Computed values

According to r2SCAN, quasi-harmonic to first order, SiN₂ in Pa-3 has a r²SCAN orientation-averaged coefficient of linear thermal expansion at 300 K of 3.2 ppm/K, a mean linear CTE (300–1000 K, r2SCAN) of 5.2 ppm/K, a r2SCAN-calculated mean Grüneisen constant at 300 K of 1.21 and a thermal pressure coefficient αK_T at 300 K calculated with r²SCAN of 3.22 MPa/K. At the r2SCAN, quasi-harmonic to first order level, TaAu₂ in I4/mmm shows a r²SCAN orientation-averaged coefficient of linear thermal expansion at 300 K of 10.8 ppm/K, a mean linear CTE (300–1000 K, r2SCAN) of 11.0 ppm/K, a r2SCAN-calculated mean Grüneisen constant at 300 K of 2.44 and a thermal pressure coefficient αK_T at 300 K calculated with r²SCAN of 5.76 MPa/K. According to r2SCAN+rVV10, quasi-harmonic to first order, ScHg₂Sn in P4/mmm has a r²SCAN orientation-averaged coefficient of linear thermal expansion at 300 K of 21.8 ppm/K, a r2SCAN-calculated mean Grüneisen constant at 300 K of 2.60 and a thermal pressure coefficient αK_T at 300 K calculated with r²SCAN of 4.88 MPa/K. At the r2SCAN, quasi-harmonic to first order level, orthorhombic-I HfO2 in Pbca shows a r²SCAN orientation-averaged coefficient of linear thermal expansion at 300 K of 5.7 ppm/K, a mean linear CTE (300–1000 K, r2SCAN) of 6.9 ppm/K, a r2SCAN-calculated mean Grüneisen constant at 300 K of 1.44 and a thermal pressure coefficient αK_T at 300 K calculated with r²SCAN of 4.07 MPa/K. In the lab, HfO2 (monoclinic, P21/c) shows a linear thermal expansion coefficient of 6.45 10⁻⁶/K (298 to 1973 K). At the r2SCAN, quasi-harmonic to first order level, Li₃Nb₃Mo₄B₂₀ in Imm2 shows a r²SCAN orientation-averaged coefficient of linear thermal expansion at 300 K of 5.5 ppm/K, a mean linear CTE (300–1000 K, r2SCAN) of 7.5 ppm/K, a r2SCAN-calculated mean Grüneisen constant at 300 K of 1.43 and a thermal pressure coefficient αK_T at 300 K calculated with r²SCAN of 4.19 MPa/K. According to r2SCAN, quasi-harmonic to first order, Al4TaNb3O16 in P2 has a r²SCAN orientation-averaged coefficient of linear thermal expansion at 300 K of 5.7 ppm/K, a mean linear CTE (300–1000 K, r2SCAN) of 7.2 ppm/K, a r2SCAN-calculated mean Grüneisen constant at 300 K of 1.46 and a thermal pressure coefficient αK_T at 300 K calculated with r²SCAN of 4.23 MPa/K. At the r2SCAN, quasi-harmonic to first order level, 4H-AlN in P63mc shows a r²SCAN orientation-averaged coefficient of linear thermal expansion at 300 K of 3.1 ppm/K, a mean linear CTE (300–1000 K, r2SCAN) of 5.0 ppm/K, a r2SCAN-calculated mean Grüneisen constant at 300 K of 0.81 and a thermal pressure coefficient αK_T at 300 K calculated with r²SCAN of 1.91 MPa/K. In experiments on AlN (wurtzite, P63mc), the linear thermal expansion coefficient is 4.4 10⁻⁶/K (ceramic, 298 to 673 K). At the r2SCAN, quasi-harmonic to first order level, Lu₂Cr₇N₉ in R-3 shows a r²SCAN orientation-averaged coefficient of linear thermal expansion at 300 K of 6.2 ppm/K, a mean linear CTE (300–1000 K, r2SCAN) of 7.6 ppm/K, a r2SCAN-calculated mean Grüneisen constant at 300 K of 1.39 and a thermal pressure coefficient αK_T at 300 K calculated with r²SCAN of 4.37 MPa/K. According to r2SCAN, quasi-harmonic to first order, TaCo₃ in P6₃/mmc has a r²SCAN orientation-averaged coefficient of linear thermal expansion at 300 K of 9.8 ppm/K, a mean linear CTE (300–1000 K, r2SCAN) of 10.5 ppm/K, a r2SCAN-calculated mean Grüneisen constant at 300 K of 1.87 and a thermal pressure coefficient αK_T at 300 K calculated with r²SCAN of 6.03 MPa/K. At the r2SCAN, quasi-harmonic to first order level, ordered In₀.₅Al₀.₅BO₃ in R-3 shows a r²SCAN orientation-averaged coefficient of linear thermal expansion at 300 K of 5.4 ppm/K, a mean linear CTE (300–1000 K, r2SCAN) of 7.0 ppm/K, a r2SCAN-calculated mean Grüneisen constant at 300 K of 1.12, a thermal pressure coefficient αK_T at 300 K calculated with r²SCAN of 3.01 MPa/K, a r2SCAN a-axis CTE at 300 K of 2.9 ppm/K and an axial thermal expansivity along b at T = 300 K from r²SCAN of 2.9 ppm/K. According to r2SCAN, quasi-harmonic to first order, Th₂ZrNbSb₂ in Immm has a r²SCAN orientation-averaged coefficient of linear thermal expansion at 300 K of 7.8 ppm/K, a mean linear CTE (300–1000 K, r2SCAN) of 8.0 ppm/K, a r2SCAN-calculated mean Grüneisen constant at 300 K of 1.58 and a thermal pressure coefficient αK_T at 300 K calculated with r²SCAN of 2.46 MPa/K. According to r2SCAN, quasi-harmonic to first order, rocksalt magnesium selenide has a r²SCAN orientation-averaged coefficient of linear thermal expansion at 300 K of 17.4 ppm/K, a mean linear CTE (300–1000 K, r2SCAN) of 18.1 ppm/K, a r2SCAN-calculated mean Grüneisen constant at 300 K of 1.78 and a thermal pressure coefficient αK_T at 300 K calculated with r²SCAN of 3.37 MPa/K. According to r2SCAN, quasi-harmonic to first order, K₂Sn₂Se₃ in P2₁3 has a r²SCAN orientation-averaged coefficient of linear thermal expansion at 300 K of 27.7 ppm/K, a r2SCAN-calculated mean Grüneisen constant at 300 K of 1.24 and a thermal pressure coefficient αK_T at 300 K calculated with r²SCAN of 1.56 MPa/K. At the r2SCAN, quasi-harmonic to first order level, barium monoxide (BaO) in F-43m shows a r²SCAN orientation-averaged coefficient of linear thermal expansion at 300 K of 4.2 ppm/K, a mean linear CTE (300–1000 K, r2SCAN) of 5.1 ppm/K, a r2SCAN-calculated mean Grüneisen constant at 300 K of 0.45 and a thermal pressure coefficient αK_T at 300 K calculated with r²SCAN of 0.65 MPa/K. When BaO (Fm-3m) is measured, the Grüneisen parameter is 1.56. When BaO (NaCl type, Fm-3m) is measured, the linear thermal expansion coefficient is 12.8 10⁻⁶/K (mean coefficient on heating, labelled alpha-1000). At the r2SCAN, quasi-harmonic to first order level, HfZr3Re6Zn2 in P3m1 shows a r²SCAN orientation-averaged coefficient of linear thermal expansion at 300 K of 5.7 ppm/K, a mean linear CTE (300–1000 K, r2SCAN) of 6.0 ppm/K, a r2SCAN-calculated mean Grüneisen constant at 300 K of 1.62 and a thermal pressure coefficient αK_T at 300 K calculated with r²SCAN of 3.81 MPa/K.